Calculated properties

Q: What does RPBE on r2SCAN geometries give for Ni-site K in amorphous Ni50Ta50 (average over sites) (remark: not checked against measurements; a learned potential made the glass; some hops differ from the host atom's; only 1 site gave a value; sites were chosen for an easy hop of the host's atom)?
A: The binding energy to a neighbouring Ni vacancy (positive if they attract) is 0.14 eV.

Task: estimate the DFT-r2SCAN result for Ni-site Be in amorphous Ni55W45 (average over sites) (remark: not checked against measurements; a learned potential made the glass; only 2 sites gave a value; sites were chosen for an easy hop of the host's atom).
Answer: binding energy to a neighbouring Ni vacancy (positive if they attract) -0.06 eV and barrier to hop into a neighbouring Ni vacancy 1.07 eV